Computed values

GGA-PBEsol gives the (110) face of molybdenum mononitride (MoN) [I4/mmm, #139] (film 6.0 angstroms in thickness) (remark: doubtful: it includes the strain energy of another functional's geometry) a surface energy of 1.95 J/m2.
GGA-PBEsol gives the (010) face of PtNiGe2 [P21/m, #11] (film 5.4 angstroms in thickness) a work function of 4.72 eV.
GGA-PBEsol gives ordered GeS1.5Se0.5 [P1, #1] a highest zone-centre vibration of the computed cell of 393.2 cm⁻¹.
GGA-PBEsol gives ordered GaHf0.5Zr0.5P2F [Imm2, #44] a mean distance from Zr to its 6 nearest neighbours of 2.626 Å.
PBE+D3(BJ) predicts that Nb_{Ta} in TaWS3Se [P3m1, #156] (25% Nb-doped) has a lattice constant a of 3.255 Å, a lattice constant c of 12.24 Å, a mean distance from the doped site to its 6 nearest neighbours of 2.512 Å and a change in volume per atom of -0.044 %.
GGA-PBEsol predicts that the (11-20) face of Sn2SiGe3 [P3m1, #156] (d_slab = 4.2 Å, hydrogen termination) has a distance between the film's outermost nuclei other than H of 2.234 Å and a shortest distance between two atoms other than H of 2.392 Å.
GGA-PBEsol gives the (100) face of Zn2CdS3 [Cmc21, #36] (film 17.8 angstroms in thickness) (remark: doubtful: it includes the strain energy of another functional's geometry) a surface energy of 0.54 J/m2.
r²SCAN gives ordered W1.5Mo0.5CrN3 [R3, #146] (remark: doubtful: the cell and its end members may not have kept one structure) an energy of mixing from WMoN2 and WCrN2 in the R3 structure of 12.45 meV/atom.
GGA-PBEsol predicts that the (010) surface of Si2N2O [Cmc21] (5.5 Å film) (remark: doubtful: it includes the strain energy of another functional's geometry) has a surface energy of 2.28 J/m2.
PET-OMat-S (machine-learned potential) gives MnFeNi2 [I-4m2, #119] (remark: not the ground state) a formation energy of -0.01 eV/atom.
PET-OMAD-S (machine-learned potential) predicts that V_{S}^0 (site 2 of 2) in ordered PtSSe0.5Te0.5 [P3m1, #156] (24-atom supercell, referenced to the pure elements) (remark: doubtful: it includes the strain energy of another functional's geometry) has a formation energy of 1.93 eV.
GGA-PBE gives Sb_{Si} (site 7 of 8) in ordered Si0.5Ge0.5 [P21, #4] (site fraction 1/16) (remark: doubtful) a substitution energy of 0.85 eV.
DFT-LDA predicts that the (110) face of zinc-blende indium nitride (film 8.9 angstroms in thickness) has an ionization energy of 5.55 eV.
r²SCAN gives a sheet of MnZnCl4 an electron affinity of 3.91 eV.
GGA-PBE gives N substituting for S (next to 3 Nb) in NbMoS4 [P-6m2] (1 in 16) (remark: doubtful: the average over energy may be far from the value at the Fermi level itself, and can even change the other way) a density of states within about 0.4 eV of the Fermi level of 0.347 states/eV per atom.
PET-MAD-S 1.6 (machine-learned potential) gives the (010) surface of PbSn3O8 [Cmmm] (10.4 Å film) a surface energy of 1.12 J/m2.
r2SCAN+rVV10 predicts that the (101) face of tetragonal diiron boride [I4/mcm, #140] (film 8.0 angstroms in thickness) has a net magnetic moment of 1.59 μB/atom.
r²SCAN predicts that Sn_{Ga} in ordered Ga0.25Al0.75As [Amm2, #38] (site fraction 1/8) has a lattice constant a of 4.022 Å, a lattice constant b of 8.046 Å, a lattice constant c of 11.39 Å, a mean distance from the doped site to its 4 nearest neighbours of 2.618 Å and a change in volume per atom of 0.816 %.
GGA-PBE predicts that the (11-20) face of RuIr [R-3m, #166] (film 5.4 angstroms in thickness) has a surface energy of 2.90 J/m2.
optB88-vdW gives AuNiSb2 [P-3m1, #164] (remark: doubtful: it includes the strain energy of another functional's geometry) a formation energy of 0.01 eV/atom.
LAK predicts that MgSn2O3 [P21/m] has a theoretical widest gap near the Fermi level of 1.558 eV and a theoretical gap between filled and empty levels of 1.558 eV.
GGA-PBE predicts that the (11-20) face of tantalum monosulfide (TaS) [P-6m2, #187] (film 4.9 angstroms in thickness) has a mean distance to the nearest neighbour of 2.501 Å, a distance between the film's outermost nuclei of 3.788 Å and a shortest distance between two atoms of 2.470 Å.
DFT-LDA predicts that the (11-20) surface of NiAs-type NiTe [P63/mmc] (7.9 Å film) has a work function of 4.72 eV.
GGA-PBE gives the (11-20) face of bismuth-I (film 9.2 angstroms in thickness) a mean distance to the nearest neighbour of 3.063 Å, a distance between the film's outermost nuclei of 6.700 Å and a shortest distance between two atoms of 3.059 Å.
MACE-MPA-0 (machine-learned potential) gives the (0001) face of hexagonal lanthanum oxide [P-3m1, #164] (film 6.2 angstroms in thickness) a surface energy of 0.64 J/m2.
GGA-PBEsol gives the (11-20) face of ordered ZnSe0.5Te0.5 [P3m1, #156] (film 6.2 angstroms in thickness) an ionization energy of 5.65 eV.
SevenNet-l3i5 (machine-learned potential) gives BaSrTiSnO6 [I-4, #82] a shear modulus (Hill average) of 80.68 GPa, a Young's modulus (Hill average) of 205.4 GPa, a highest zone-centre vibration of the computed cell of 756.9 cm⁻¹, a Poisson's ratio (Hill average) of 0.273, a longitudinal speed of sound in a polycrystal of 6.561 km/s and a transverse speed of sound in a polycrystal of 3.665 km/s.
GGA-PBE predicts that AuGaPAs [R3m, #160] has a theoretical band gap of 0.00 eV.
PBE+D3(BJ) predicts that a 2D slab of In4Ga2Se5S [Cm, #8] (1 layer thick) (remark: doubtful) has an ionization energy of 5.94 eV.
GGA-PBE predicts that V_{S}^0 in ordered W0.5Mo0.5S0.5Te1.5 [P3m1, #156] (24-atom supercell, referenced to the pure elements) (remark: doubtful: it includes the strain energy of another functional's geometry) has a formation energy of 3.15 eV.
r²SCAN gives the (11-20) face of LiScS2 [P-6m2, #187] (film 4.3 angstroms in thickness) an electron affinity of 3.35 eV.
GGA-PBEsol gives a (001)-cut slab of titanium digermanide (TiGe2) (ca. 11 Å thick, outermost titanium exchanged for niobium) a density of states within about 0.2 eV of the Fermi level of 0.832 states/eV per atom.